Simulation summary

r2SCAN+rVV10 gives TiMoCu2 (P-6m2) (on the lattice of TiTaCu2) a density of electronic states g(E) within roughly 0.2 eV on either side of the Fermi level of 1.037 states/eV per atom.
optB88-vdW gives CaGe2 (I4/mmm) a density of electronic states g(E) within roughly 0.2 eV on either side of the Fermi level of 0.505 states/eV per atom and an avg. Fermi velocity v_F of 5.371 10⁵ m/s.
r2SCAN gives NiAs-type VP a density of electronic states g(E) within roughly 0.2 eV on either side of the Fermi level of 0.619 states/eV per atom and an avg. Fermi velocity v_F of 2.384 10⁵ m/s.
r2SCAN gives C15 ZrV2 a density of electronic states g(E) within roughly 0.2 eV on either side of the Fermi level of 2.053 states/eV per atom.
RPBE gives delta-NbH2 (+2.4% uniaxial strain along [001], other dimensions held) a density of electronic states g(E) within roughly 0.2 eV on either side of the Fermi level of 0.340 states/eV per atom, an avg. Fermi velocity v_F of 5.316 10⁵ m/s, a ħω_p (directional average) of 5.894 eV, a ħω_p,ab of 5.775 eV, a c-axis Drude plasma frequency of 6.124 eV and a directionally averaged resistivity–mean free path product of 8.183 10⁻¹⁶ Ω m².
LDA gives B2 LuZn (Pm-3m) a density of electronic states g(E) within roughly 0.2 eV on either side of the Fermi level of 0.913 states/eV per atom and an avg. Fermi velocity v_F of 3.680 10⁵ m/s.
PBE predicts that delta-Al3Ni2 (at 4 GPa) has a density of electronic states g(E) within roughly 0.2 eV on either side of the Fermi level of 0.266 states/eV per atom.
PBEsol predicts that Pt (Fm-3m) has a density of electronic states g(E) within roughly 0.2 eV on either side of the Fermi level of 1.778 states/eV per atom, an avg. Fermi velocity v_F of 4.310 10⁵ m/s, a Hill shear modulus of 67.68 GPa, an isotropic Young's modulus in the Voigt–Reuss–Hill (VRH) scheme of 188.4 GPa, an elastic stiffness constant C11 of 360.5 GPa and an elastic stiffness constant C12 of 255.5 GPa. As measured, it has a shear modulus of 60.9 GPa (fcc, 298 K, annealed), a Young's modulus of 172 GPa (in tension), a C11 of 346.7 GPa (single crystal, 300 K) and a C12 of 251 GPa (fcc).
LDA predicts that B2 MgAg (at 2.5 GPa) has a density of electronic states g(E) within roughly 0.2 eV on either side of the Fermi level of 0.264 states/eV per atom and an avg. Fermi velocity v_F of 12.89 10⁵ m/s.
PBE predicts that NiAgRh2 (I4/mmm) has a density of electronic states g(E) within roughly 0.2 eV on either side of the Fermi level of 1.367 states/eV per atom, an avg. Fermi velocity v_F of 3.091 10⁵ m/s, a spin polarization near the Fermi level of -2.63 % and a max. atomic spin moment m_s of 0.577 Bohr magnetons.
PBE gives AgAl3 (Cmmm) a density of electronic states g(E) within roughly 0.2 eV on either side of the Fermi level of 0.356 states/eV per atom and an avg. Fermi velocity v_F of 10.85 10⁵ m/s.
r2SCAN predicts that rock-salt HfC (Fm-3m) has a density of electronic states g(E) within roughly 0.2 eV on either side of the Fermi level of 0.121 states/eV per atom, a ħω_p (directional average) of 3.675 eV and a directionally averaged resistivity–mean free path product of 27.95 10⁻¹⁶ Ω m².